Relaxed structures from a DFT study of the reaction W(NtBu)2(NMe2)2 → W(NtBu)2(NMe2)* + NMe2* (dissociative adsorption) on bare TiN(100)

They can include metastable forms and reference structures, such as a clean host or a free molecule. Learned potentials proposed many of the starting structures, and made any amorphous part.

A slab (C12H30N56Ti52W), relaxed in r2SCAN+rVV10 with the first 52 atoms held:
151
Lattice="10.77 0 0 0 10.77 0 0 0 27.5" pbc="T T F"
N 0 0 6
Ti 2.071 0.414 6
N 4.142 0.828 6
Ti 6.213 1.243 6
N 8.285 1.657 6
Ti 10.356 2.071 6
N 1.657 2.485 6
Ti 3.728 2.9 6
N 5.799 3.314 6
Ti 7.87 3.728 6
N 9.941 4.142 6
Ti 1.243 4.557 6
N 3.314 4.971 6
Ti 5.385 5.385 6
N 7.456 5.799 6
Ti 9.527 6.213 6
N 0.828 6.628 6
Ti 2.9 7.042 6
N 4.971 7.456 6
Ti 7.042 7.87 6
N 9.113 8.285 6
Ti 0.414 8.699 6
N 2.485 9.113 6
Ti 4.557 9.527 6
N 6.628 9.941 6
Ti 8.699 10.356 6
Ti 0 0 8.112
N 2.071 0.414 8.112
Ti 4.142 0.828 8.112
N 6.213 1.243 8.112
Ti 8.285 1.657 8.112
N 10.356 2.071 8.112
Ti 1.657 2.485 8.112
N 3.728 2.9 8.112
Ti 5.799 3.314 8.112
N 7.87 3.728 8.112
Ti 9.941 4.142 8.112
N 1.243 4.557 8.112
Ti 3.314 4.971 8.112
N 5.385 5.385 8.112
Ti 7.456 5.799 8.112
N 9.527 6.213 8.112
Ti 0.828 6.628 8.112
N 2.9 7.042 8.112
Ti 4.971 7.456 8.112
N 7.042 7.87 8.112
Ti 9.113 8.285 8.112
N 0.414 8.699 8.112
Ti 2.485 9.113 8.112
N 4.557 9.527 8.112
Ti 6.628 9.941 8.112
N 8.699 10.356 8.112
N 10.767 0.005 10.249
Ti 2.039 0.42 10.221
N 4.144 0.831 10.236
Ti 6.25 1.25 10.231
Ti 3.725 2.899 10.224
N 5.807 3.315 10.234
Ti 7.899 3.705 10.236
Ti 1.223 4.536 10.222
N 3.313 4.968 10.237
Ti 5.394 5.384 10.223
N 7.461 5.796 10.239
Ti 9.532 6.189 10.225
N 0.829 6.629 10.233
Ti 2.905 7.039 10.22
N 4.975 7.457 10.236
Ti 7.045 7.88 10.226
N 9.114 8.287 10.238
Ti 0.409 8.72 10.223
N 2.485 9.114 10.232
Ti 4.557 9.528 10.223
N 6.636 9.946 10.235
Ti 8.716 10.392 10.232
N 8.286 1.659 10.265
N 1.642 2.481 10.277
N 9.943 4.137 10.251
Ti 10.33 2.067 10.375
Ti 4.139 0.823 12.214
Ti 5.787 3.316 12.228
Ti 3.324 4.978 12.226
Ti 7.445 5.811 12.227
Ti 0.844 6.638 12.22
Ti 4.974 7.456 12.232
Ti 9.11 8.27 12.222
Ti 2.504 9.109 12.224
Ti 6.622 9.935 12.23
N 2.093 0.407 12.326
N 6.189 1.238 12.328
Ti 1.7 2.494 12.302
N 7.857 3.748 12.349
N 1.263 4.572 12.325
N 8.695 10.334 12.347
N 3.729 2.899 12.405
Ti 9.944 4.208 12.37
N 5.388 5.39 12.39
N 9.53 6.236 12.366
N 2.908 7.039 12.389
N 7.044 7.872 12.394
N 0.428 8.679 12.362
N 4.559 9.53 12.39
Ti 0.025 10.71 12.368
Ti 8.284 1.66 12.489
N 10.35 2.07 12.511
H 6.144 0.003 14.447
H 5.682 2.4 14.456
N 8.342 1.671 14.609
N 10.047 4.215 14.554
N 0.119 10.736 14.551
W 10.197 2.037 14.714
H 7.964 4.395 14.72
H 9.03 9.779 14.715
H 2.151 0.509 14.785
H 1.364 4.483 14.786
H 0.412 5.992 14.768
H 1.842 9.521 14.765
H 8.867 5.899 15.03
H 10.436 8.727 15.015
C 0.425 4.935 15.099
C 1.454 10.504 15.097
C 8.86 4.808 15.176
C 10.016 9.733 15.168
C 6.625 0.072 15.426
C 6.149 2.498 15.441
C 7.269 1.456 15.608
H 6.506 3.514 15.589
H 7.343 10.034 15.551
H 5.363 2.308 16.176
H 0.389 4.949 16.193
H 1.426 10.476 16.191
H 5.836 10.707 16.171
H 8.832 4.615 16.258
H 9.92 9.893 16.252
N 0.034 2.154 16.381
H 2.319 3.43 16.932
C 7.78 1.548 17.044
H 2.617 1.689 16.97
H 8.546 0.795 17.226
H 8.217 2.527 17.234
C 2.153 2.518 17.506
H 6.954 1.388 17.742
C 0.648 2.263 17.678
H 0.866 0.109 17.99
H 0.195 4.377 18.006
C 0.438 0.974 18.493
H 2.639 2.622 18.48
C 0.025 3.415 18.486
H 9.72 3.269 18.599
H 10.146 0.789 18.655
H 0.919 1.073 19.469
H 0.471 3.45 19.483

A slab (C12H30N56Ti52W), relaxed in r2SCAN+rVV10 with the first 52 atoms held:
151
Lattice="10.77 0 0 0 10.77 0 0 0 27.5" pbc="T T F"
N 0 0 6
Ti 2.071 0.414 6
N 4.142 0.828 6
Ti 6.213 1.243 6
N 8.285 1.657 6
Ti 10.356 2.071 6
N 1.657 2.485 6
Ti 3.728 2.9 6
N 5.799 3.314 6
Ti 7.87 3.728 6
N 9.941 4.142 6
Ti 1.243 4.557 6
N 3.314 4.971 6
Ti 5.385 5.385 6
N 7.456 5.799 6
Ti 9.527 6.213 6
N 0.828 6.628 6
Ti 2.9 7.042 6
N 4.971 7.456 6
Ti 7.042 7.87 6
N 9.113 8.285 6
Ti 0.414 8.699 6
N 2.485 9.113 6
Ti 4.557 9.527 6
N 6.628 9.941 6
Ti 8.699 10.356 6
Ti 0 0 8.112
N 2.071 0.414 8.112
Ti 4.142 0.828 8.112
N 6.213 1.243 8.112
Ti 8.285 1.657 8.112
N 10.356 2.071 8.112
Ti 1.657 2.485 8.112
N 3.728 2.9 8.112
Ti 5.799 3.314 8.112
N 7.87 3.728 8.112
Ti 9.941 4.142 8.112
N 1.243 4.557 8.112
Ti 3.314 4.971 8.112
N 5.385 5.385 8.112
Ti 7.456 5.799 8.112
N 9.527 6.213 8.112
Ti 0.828 6.628 8.112
N 2.9 7.042 8.112
Ti 4.971 7.456 8.112
N 7.042 7.87 8.112
Ti 9.113 8.285 8.112
N 0.414 8.699 8.112
Ti 2.485 9.113 8.112
N 4.557 9.527 8.112
Ti 6.628 9.941 8.112
N 8.699 10.356 8.112
Ti 2.038 0.443 10.219
N 4.138 0.829 10.242
Ti 6.229 1.247 10.215
Ti 3.696 2.891 10.232
N 5.799 3.314 10.23
Ti 7.895 3.703 10.217
Ti 1.244 4.516 10.219
N 3.314 4.969 10.233
Ti 5.389 5.388 10.223
N 7.46 5.799 10.235
Ti 9.53 6.214 10.221
N 0.83 6.629 10.24
Ti 2.902 7.035 10.222
N 4.971 7.46 10.237
Ti 7.041 7.882 10.227
N 9.111 8.294 10.236
Ti 0.408 8.739 10.227
N 2.483 9.121 10.242
Ti 4.548 9.534 10.234
N 6.63 9.947 10.238
Ti 8.713 10.39 10.221
N 8.293 1.66 10.26
N 1.655 2.483 10.262
N 9.95 4.131 10.271
N 10.766 10.767 10.26
Ti 10.382 2.045 10.407
Ti 4.145 0.834 12.236
Ti 5.816 3.332 12.214
Ti 3.321 4.976 12.229
Ti 7.444 5.813 12.224
Ti 0.844 6.641 12.217
Ti 4.971 7.459 12.235
Ti 9.107 8.265 12.231
Ti 2.499 9.107 12.23
Ti 6.613 9.935 12.228
N 2.096 0.397 12.322
N 6.201 1.251 12.336
N 3.753 2.914 12.328
N 7.868 3.752 12.328
Ti 9.928 4.22 12.281
N 1.247 4.584 12.339
N 0.427 8.671 12.344
N 8.671 10.344 12.322
Ti 8.245 1.66 12.434
N 10.354 2.052 12.443
N 5.39 5.391 12.388
N 9.529 6.221 12.4
N 2.901 7.043 12.39
N 7.038 7.876 12.393
N 4.555 9.53 12.396
Ti 10.745 10.722 12.512
Ti 1.668 2.487 12.593
H 4.42 1.842 14.416
N 10.635 0.063 14.523
W 10.54 1.998 14.499
H 6.333 2.852 14.525
H 3.835 4.136 14.51
H 10.39 8.02 14.522
N 8.147 1.739 14.573
N 1.669 2.455 14.56
H 6.522 0.385 14.748
H 1.854 9.06 14.77
H 8.154 10.433 14.813
H 7.799 3.803 14.875
C 7.316 2.842 15.038
H 0.573 4.877 14.988
C 7.556 0.518 15.11
H 3.373 0.558 15.071
H 8.918 8.792 15.164
C 3.82 1.531 15.276
C 9.972 8.581 15.361
C 3.382 3.977 15.494
C 2.733 2.584 15.56
C 0.021 9.859 15.613
H 2.658 4.766 15.692
C 1.489 9.432 15.733
H 9.88 5.479 15.796
N 10.156 3.397 15.889
C 10.695 4.741 15.856
H 2.114 10.264 16.046
H 4.51 1.43 16.119
H 7.065 2.741 16.101
H 7.491 0.545 16.209
H 4.19 4.06 16.228
H 10.015 7.934 16.241
H 1.598 8.623 16.461
H 0.505 4.976 16.764
C 2.242 2.366 16.997
C 10.343 10.449 16.958
H 9.262 10.573 16.987
H 0.034 0.653 17.131
H 1.883 1.346 17.133
H 8.914 2.226 17.113
C 9.396 3.202 17.102
H 1.435 3.051 17.248
H 8.628 3.977 17.238
H 3.065 2.525 17.698
H 10.631 9.789 17.781
H 10.061 3.254 17.979

A slab (C12H30N56Ti52W), relaxed in r2SCAN+rVV10 with the first 52 atoms held:
151
Lattice="10.77 0 0 0 10.77 0 0 0 27.5" pbc="T T F"
N 0 0 6
Ti 2.071 0.414 6
N 4.142 0.828 6
Ti 6.213 1.243 6
N 8.285 1.657 6
Ti 10.356 2.071 6
N 1.657 2.485 6
Ti 3.728 2.9 6
N 5.799 3.314 6
Ti 7.87 3.728 6
N 9.941 4.142 6
Ti 1.243 4.557 6
N 3.314 4.971 6
Ti 5.385 5.385 6
N 7.456 5.799 6
Ti 9.527 6.213 6
N 0.828 6.628 6
Ti 2.9 7.042 6
N 4.971 7.456 6
Ti 7.042 7.87 6
N 9.113 8.285 6
Ti 0.414 8.699 6
N 2.485 9.113 6
Ti 4.557 9.527 6
N 6.628 9.941 6
Ti 8.699 10.356 6
Ti 0 0 8.112
N 2.071 0.414 8.112
Ti 4.142 0.828 8.112
N 6.213 1.243 8.112
Ti 8.285 1.657 8.112
N 10.356 2.071 8.112
Ti 1.657 2.485 8.112
N 3.728 2.9 8.112
Ti 5.799 3.314 8.112
N 7.87 3.728 8.112
Ti 9.941 4.142 8.112
N 1.243 4.557 8.112
Ti 3.314 4.971 8.112
N 5.385 5.385 8.112
Ti 7.456 5.799 8.112
N 9.527 6.213 8.112
Ti 0.828 6.628 8.112
N 2.9 7.042 8.112
Ti 4.971 7.456 8.112
N 7.042 7.87 8.112
Ti 9.113 8.285 8.112
N 0.414 8.699 8.112
Ti 2.485 9.113 8.112
N 4.557 9.527 8.112
Ti 6.628 9.941 8.112
N 8.699 10.356 8.112
N 10.767 0 10.236
Ti 2.067 0.409 10.22
N 4.143 0.829 10.231
Ti 6.219 1.275 10.221
Ti 10.335 2.09 10.221
N 1.658 2.484 10.233
Ti 3.75 2.905 10.224
N 5.804 3.317 10.25
Ti 1.218 4.552 10.225
N 3.316 4.97 10.238
Ti 5.422 5.367 10.232
Ti 9.505 6.185 10.237
N 0.825 6.623 10.238
Ti 2.909 7.039 10.224
N 4.975 7.448 10.235
Ti 7.05 7.835 10.231
N 9.114 8.277 10.234
Ti 0.412 8.689 10.224
N 2.485 9.109 10.236
Ti 4.557 9.527 10.222
N 6.629 9.94 10.236
Ti 8.698 10.358 10.224
N 8.28 1.672 10.277
N 9.936 4.141 10.252
N 7.459 5.799 10.265
Ti 7.867 3.754 10.375
Ti 4.138 0.81 12.224
Ti 1.669 2.469 12.22
Ti 3.298 4.975 12.222
Ti 0.84 6.639 12.226
Ti 4.964 7.461 12.227
Ti 9.115 8.298 12.232
Ti 2.485 9.11 12.232
Ti 6.62 9.944 12.214
Ti 0.008 10.76 12.226
N 6.205 1.222 12.328
Ti 8.29 1.613 12.301
N 10.371 2.05 12.322
N 5.365 5.39 12.347
N 7.033 7.894 12.327
N 2.069 0.405 12.389
N 3.709 2.886 12.364
Ti 5.738 3.292 12.368
Ti 10.011 4.136 12.371
N 1.266 4.553 12.367
N 9.549 6.226 12.351
N 2.901 7.04 12.392
N 0.419 8.696 12.391
N 4.558 9.525 12.391
N 8.697 10.355 12.405
N 7.871 3.734 12.515
Ti 7.464 5.801 12.488
H 8.102 8.487 14.406
H 5.747 7.849 14.496
N 5.772 3.211 14.553
N 10.02 4.012 14.556
N 7.497 5.755 14.608
W 7.841 3.899 14.719
H 4.828 5.079 14.715
H 10.236 6.091 14.74
H 6.3 1.175 14.783
H 4.545 1.498 14.781
H 10.254 1.92 14.778
H 1.007 2.848 14.776
H 3.769 3.68 15.027
H 0.957 5.16 15.024
C 5.534 1.878 15.103
C 10.717 2.85 15.1
C 4.78 4.094 15.172
C 10.638 5.184 15.182
H 9.362 7.629 15.343
C 8.332 7.98 15.346
C 5.919 7.45 15.5
C 7.327 6.841 15.601
H 5.145 6.728 15.752
H 8.239 8.731 16.134
H 5.518 1.907 16.198
H 10.723 2.88 16.194
H 5.835 8.293 16.191
H 4.948 4.194 16.254
H 10.459 5.204 16.266
N 7.949 3.31 16.393
H 7.506 0.729 16.984
H 9.246 1.038 16.98
C 7.522 6.36 17.037
H 8.53 5.97 17.177
H 6.817 5.566 17.275
C 8.321 1.202 17.535
C 8.053 2.706 17.695
H 7.368 7.191 17.73
H 5.9 2.461 17.999
H 10.158 3.197 18.019
H 8.409 0.721 18.513
C 6.757 2.909 18.5
C 9.194 3.344 18.504
H 6.555 3.97 18.646
H 9.027 4.415 18.625
H 6.858 2.444 19.483
H 9.242 2.892 19.497

A slab (C12H30N56Ti52W), relaxed in r2SCAN+rVV10 with the first 52 atoms held:
151
Lattice="10.77 0 0 0 10.77 0 0 0 27.5" pbc="T T F"
N 0 0 6
Ti 2.071 0.414 6
N 4.142 0.828 6
Ti 6.214 1.243 6
N 8.285 1.657 6
Ti 10.356 2.071 6
N 1.657 2.485 6
Ti 3.728 2.9 6
N 5.799 3.314 6
Ti 7.87 3.728 6
N 9.942 4.142 6
Ti 1.243 4.557 6
N 3.314 4.971 6
Ti 5.385 5.385 6
N 7.456 5.799 6
Ti 9.527 6.214 6
N 0.828 6.628 6
Ti 2.9 7.042 6
N 4.971 7.456 6
Ti 7.042 7.87 6
N 9.113 8.285 6
Ti 0.414 8.699 6
N 2.485 9.113 6
Ti 4.557 9.527 6
N 6.628 9.942 6
Ti 8.699 10.356 6
Ti 0 0 8.112
N 2.071 0.414 8.112
Ti 4.142 0.828 8.112
N 6.214 1.243 8.112
Ti 8.285 1.657 8.112
N 10.356 2.071 8.112
Ti 1.657 2.485 8.112
N 3.728 2.9 8.112
Ti 5.799 3.314 8.112
N 7.87 3.728 8.112
Ti 9.942 4.142 8.112
N 1.243 4.557 8.112
Ti 3.314 4.971 8.112
N 5.385 5.385 8.112
Ti 7.456 5.799 8.112
N 9.527 6.214 8.112
Ti 0.828 6.628 8.112
N 2.9 7.042 8.112
Ti 4.971 7.456 8.112
N 7.042 7.87 8.112
Ti 9.113 8.285 8.112
N 0.414 8.699 8.112
Ti 2.485 9.113 8.112
N 4.557 9.527 8.112
Ti 6.628 9.942 8.112
N 8.699 10.356 8.112
N -0.001 0.001 10.235
Ti 2.07 0.413 10.221
N 4.142 0.827 10.226
Ti 6.21 1.266 10.208
N 8.282 1.661 10.23
Ti 10.349 2.074 10.223
N 1.66 2.489 10.238
Ti 3.748 2.925 10.223
Ti 7.841 3.75 10.237
N 9.938 4.144 10.235
Ti 1.255 4.562 10.227
Ti 9.504 6.21 10.218
N 0.828 6.627 10.242
Ti 2.927 7.039 10.227
Ti 7.017 7.834 10.233
N 9.108 8.282 10.237
Ti 0.425 8.701 10.234
N 2.486 9.111 10.225
Ti 4.553 9.493 10.236
N 6.625 9.937 10.238
Ti 8.699 10.35 10.221
N 5.797 3.32 10.255
N 3.327 4.976 10.284
Ti 5.393 5.396 10.334
N 7.453 5.799 10.261
N 4.967 7.45 10.271
Ti 10.766 0.006 12.231
Ti 4.134 0.828 12.21
Ti 8.291 1.648 12.22
Ti 1.65 2.481 12.228
Ti 9.959 4.141 12.222
Ti 0.827 6.627 12.226
Ti 9.127 8.3 12.226
Ti 2.469 9.125 12.246
Ti 6.631 9.943 12.216
N 6.213 1.219 12.32
N 3.715 2.884 12.326
N 7.884 3.721 12.348
Ti 3.291 4.958 12.34
N 9.544 6.222 12.346
N 2.864 7.045 12.318
N 7.039 7.891 12.344
N 2.065 0.424 12.379
N 10.354 2.072 12.391
Ti 5.797 3.256 12.396
N 1.24 4.556 12.413
Ti 7.467 5.816 12.417
Ti 4.925 7.49 12.433
N 0.404 8.7 12.39
N 4.564 9.548 12.351
N 8.696 10.356 12.391
N 5.396 5.384 12.48
H 3.532 9.725 14.304
H 2.133 8.553 14.371
H 7.83 2.507 14.46
N 5.777 3.072 14.501
N 7.544 5.984 14.586
N 4.631 7.14 14.589
H 4.495 1.382 14.684
H 8.504 4.108 14.759
W 5.466 5.466 14.774
H 7.108 8.045 14.793
H 6.711 1.23 14.95
H 3.695 2.975 14.86
H 8.842 7.62 14.885
C 2.958 9.033 14.918
C 6.914 2.309 15.023
H 9.548 5.517 14.997
C 4.607 2.42 15.074
C 8.548 5.1 15.188
C 7.816 7.311 15.157
C 3.862 7.969 15.553
H 2.209 6.593 15.719
H 2.477 9.62 15.704
H 5.448 9.416 15.835
H 7.13 2.538 16.07
H 4.705 2.315 16.162
H 8.415 5.026 16.275
H 7.771 7.278 16.254
C 2.915 7.1 16.384
C 4.866 8.714 16.441
N 5.28 5.093 16.495
H 3.459 6.341 16.925
H 5.552 8.015 16.913
H 2.353 7.721 17.087
H 4.347 9.285 17.215
H 3.624 3.306 17.672
H 6.085 2.748 17.788
H 7.291 4.041 17.918
C 5.234 4.752 17.899
C 6.306 3.71 18.249
H 3.065 4.904 18.17
C 3.863 4.173 18.288
H 6.485 6.429 18.483
H 4.751 6.769 18.588
C 5.513 6.006 18.744
H 6.338 3.565 19.331
H 3.884 3.859 19.334
H 5.524 5.744 19.805

A slab (C12H30N56Ti52W), relaxed in r2SCAN+rVV10 with the first 52 atoms held:
151
Lattice="10.77 0 0 0 10.77 0 0 0 27.5" pbc="T T F"
N 0 0 6
Ti 2.071 0.414 6
N 4.142 0.828 6
Ti 6.213 1.243 6
N 8.285 1.657 6
Ti 10.356 2.071 6
N 1.657 2.485 6
Ti 3.728 2.9 6
N 5.799 3.314 6
Ti 7.87 3.728 6
N 9.941 4.142 6
Ti 1.243 4.557 6
N 3.314 4.971 6
Ti 5.385 5.385 6
N 7.456 5.799 6
Ti 9.527 6.213 6
N 0.828 6.628 6
Ti 2.9 7.042 6
N 4.971 7.456 6
Ti 7.042 7.87 6
N 9.113 8.285 6
Ti 0.414 8.699 6
N 2.485 9.113 6
Ti 4.557 9.527 6
N 6.628 9.941 6
Ti 8.699 10.356 6
Ti 0 0 8.112
N 2.071 0.414 8.112
Ti 4.142 0.828 8.112
N 6.213 1.243 8.112
Ti 8.285 1.657 8.112
N 10.356 2.071 8.112
Ti 1.657 2.485 8.112
N 3.728 2.9 8.112
Ti 5.799 3.314 8.112
N 7.87 3.728 8.112
Ti 9.941 4.142 8.112
N 1.243 4.557 8.112
Ti 3.314 4.971 8.112
N 5.385 5.385 8.112
Ti 7.456 5.799 8.112
N 9.527 6.213 8.112
Ti 0.828 6.628 8.112
N 2.9 7.042 8.112
Ti 4.971 7.456 8.112
N 7.042 7.87 8.112
Ti 9.113 8.285 8.112
N 0.414 8.699 8.112
Ti 2.485 9.113 8.112
N 4.557 9.527 8.112
Ti 6.628 9.941 8.112
N 8.699 10.356 8.112
N 10.766 0.004 10.235
Ti 2.07 0.413 10.218
N 4.14 0.831 10.231
Ti 6.205 1.282 10.226
N 8.278 1.662 10.237
Ti 10.334 2.11 10.232
N 1.656 2.492 10.241
Ti 3.75 2.902 10.217
Ti 7.854 3.735 10.241
Ti 1.224 4.578 10.233
N 3.31 4.97 10.237
Ti 5.394 5.353 10.22
N 0.834 6.627 10.249
Ti 2.889 7.041 10.219
N 4.971 7.45 10.243
Ti 7.051 7.855 10.218
Ti 0.413 8.668 10.223
N 2.484 9.114 10.231
Ti 4.558 9.536 10.225
N 6.625 9.948 10.238
Ti 8.693 10.361 10.219
N 5.796 3.317 10.26
N 9.934 4.135 10.26
N 7.467 5.798 10.281
N 9.113 8.277 10.259
Ti 9.544 6.186 10.361
Ti 0.009 0.008 12.215
Ti 4.134 0.83 12.231
Ti 8.275 1.647 12.249
Ti 1.652 2.473 12.222
Ti 3.324 4.968 12.22
Ti 4.969 7.473 12.227
Ti 2.495 9.129 12.223
Ti 6.61 9.939 12.225
N 3.7 2.895 12.322
N 7.84 3.712 12.321
Ti 7.406 5.793 12.324
Ti 9.083 8.364 12.264
N 0.413 8.721 12.342
N 2.069 0.416 12.39
N 6.204 1.232 12.352
N 10.366 2.038 12.352
Ti 9.95 4.087 12.433
N 1.257 4.544 12.355
N 5.38 5.394 12.385
N 9.552 6.208 12.392
Ti 0.869 6.662 12.398
N 2.917 7.053 12.359
N 7.027 7.888 12.358
N 4.555 9.532 12.394
N 8.693 10.357 12.395
Ti 5.781 3.295 12.552
H 9.063 1.444 14.444
N 5.571 3.182 14.509
W 9.533 6.055 14.459
H 4.932 1.182 14.599
N 9.769 4.207 14.584
N 0.796 6.74 14.554
H 0.612 2.098 14.809
H 1.683 4.838 14.767
H 0.236 8.767 14.812
H 7.698 2.541 14.896
H 6.415 8.173 14.894
H 6.432 5.029 14.993
H 1.971 8.429 15.025
C 4.807 2.135 15.134
C 8.643 2.096 15.223
H 3.726 2.363 15.179
C 1.721 5.821 15.231
H 2.742 6.223 15.152
C 0.951 8.047 15.203
C 5.698 4.319 15.383
H 8.453 9.582 15.414
H 4.743 4.863 15.513
C 9.671 3.168 15.613
N 8.622 6.924 15.711
C 0.275 2.499 15.77
C 6.388 7.882 15.948
H 5.898 6.912 16.025
H 8.439 1.442 16.074
H 1.018 3.204 16.144
H 5.143 1.95 16.167
H 1.479 5.722 16.298
H 0.811 7.957 16.287
H 6.029 4.018 16.39
C 8.431 9.222 16.447
H 0.205 1.666 16.475
C 7.817 7.817 16.501
H 5.799 8.615 16.505
H 9.452 9.213 16.831
H 8.273 4.234 16.879
C 9.26 3.778 16.955
H 7.84 9.919 17.046
H 9.965 4.558 17.252
H 9.239 3.01 17.733
C 7.793 7.312 17.948
H 7.352 6.314 17.991
H 8.808 7.254 18.345
H 7.205 7.981 18.581

A slab (C12H30N56Ti52W), relaxed in r2SCAN+rVV10 with the first 52 atoms held:
151
Lattice="10.77 0 0 0 10.77 0 0 0 27.5" pbc="T T F"
N 0 0 6
Ti 2.071 0.414 6
N 4.142 0.828 6
Ti 6.213 1.243 6
N 8.285 1.657 6
Ti 10.356 2.071 6
N 1.657 2.485 6
Ti 3.728 2.9 6
N 5.799 3.314 6
Ti 7.87 3.728 6
N 9.941 4.142 6
Ti 1.243 4.557 6
N 3.314 4.971 6
Ti 5.385 5.385 6
N 7.456 5.799 6
Ti 9.527 6.213 6
N 0.828 6.628 6
Ti 2.9 7.042 6
N 4.971 7.456 6
Ti 7.042 7.87 6
N 9.113 8.285 6
Ti 0.414 8.699 6
N 2.485 9.113 6
Ti 4.557 9.527 6
N 6.628 9.941 6
Ti 8.699 10.356 6
Ti 0 0 8.112
N 2.071 0.414 8.112
Ti 4.142 0.828 8.112
N 6.213 1.243 8.112
Ti 8.285 1.657 8.112
N 10.356 2.071 8.112
Ti 1.657 2.485 8.112
N 3.728 2.9 8.112
Ti 5.799 3.314 8.112
N 7.87 3.728 8.112
Ti 9.941 4.142 8.112
N 1.243 4.557 8.112
Ti 3.314 4.971 8.112
N 5.385 5.385 8.112
Ti 7.456 5.799 8.112
N 9.527 6.213 8.112
Ti 0.828 6.628 8.112
N 2.9 7.042 8.112
Ti 4.971 7.456 8.112
N 7.042 7.87 8.112
Ti 9.113 8.285 8.112
N 0.414 8.699 8.112
Ti 2.485 9.113 8.112
N 4.557 9.527 8.112
Ti 6.628 9.941 8.112
N 8.699 10.356 8.112
N 10.766 0.005 10.235
Ti 2.07 0.413 10.217
N 4.141 0.831 10.231
Ti 6.205 1.282 10.226
N 8.278 1.662 10.237
Ti 10.334 2.11 10.232
N 1.656 2.491 10.241
Ti 3.75 2.902 10.217
Ti 7.853 3.735 10.241
Ti 1.224 4.578 10.233
N 3.31 4.97 10.236
Ti 5.394 5.352 10.22
N 0.834 6.627 10.249
Ti 2.889 7.041 10.219
N 4.972 7.45 10.243
Ti 7.051 7.855 10.218
Ti 0.413 8.668 10.223
N 2.484 9.114 10.231
Ti 4.558 9.536 10.225
N 6.624 9.949 10.238
Ti 8.692 10.36 10.219
N 5.796 3.317 10.26
N 9.934 4.135 10.259
N 7.466 5.798 10.281
N 9.113 8.277 10.259
Ti 9.544 6.186 10.361
Ti 0.009 0.008 12.215
Ti 4.134 0.829 12.231
Ti 8.274 1.647 12.249
Ti 1.653 2.473 12.222
Ti 3.324 4.968 12.22
Ti 4.969 7.473 12.227
Ti 2.495 9.129 12.222
Ti 6.61 9.939 12.225
N 3.7 2.895 12.322
N 7.84 3.712 12.322
Ti 7.406 5.793 12.325
Ti 9.083 8.364 12.264
N 0.413 8.721 12.342
N 2.069 0.416 12.39
N 6.204 1.232 12.352
N 10.366 2.038 12.353
Ti 9.95 4.086 12.433
N 1.258 4.544 12.355
N 5.38 5.395 12.386
N 9.552 6.208 12.392
Ti 0.869 6.662 12.398
N 2.917 7.054 12.358
N 7.027 7.888 12.358
N 4.555 9.532 12.394
N 8.693 10.357 12.395
Ti 5.78 3.295 12.552
H 9.065 1.442 14.445
N 5.572 3.18 14.509
W 9.533 6.053 14.459
H 4.922 1.184 14.598
N 9.77 4.206 14.585
N 0.796 6.74 14.554
H 0.613 2.097 14.806
H 1.686 4.839 14.766
H 0.234 8.766 14.814
H 7.699 2.538 14.899
H 6.426 8.189 14.887
H 6.446 5.021 14.998
H 1.969 8.431 15.026
C 4.803 2.138 15.134
C 8.644 2.094 15.224
H 3.722 2.371 15.179
C 1.723 5.822 15.23
H 2.743 6.226 15.152
C 0.95 8.046 15.203
C 5.701 4.318 15.382
H 8.468 9.582 15.434
H 4.75 4.872 15.501
C 9.673 3.165 15.613
N 8.622 6.921 15.711
C 0.277 2.498 15.768
C 6.39 7.888 15.937
H 5.894 6.919 16.001
H 8.442 1.439 16.075
H 1.021 3.202 16.14
H 5.137 1.95 16.166
H 1.481 5.722 16.298
H 0.811 7.955 16.288
H 6.02 4.016 16.392
H 0.208 1.665 16.473
C 7.814 7.812 16.501
H 5.8 8.618 16.498
C 8.436 9.214 16.464
H 8.277 4.233 16.881
H 9.454 9.195 16.856
C 9.264 3.775 16.956
H 7.844 9.909 17.064
H 9.969 4.554 17.253
H 9.241 3.007 17.733
C 7.776 7.294 17.944
H 7.328 6.299 17.975
H 8.789 7.226 18.346
H 7.189 7.961 18.579
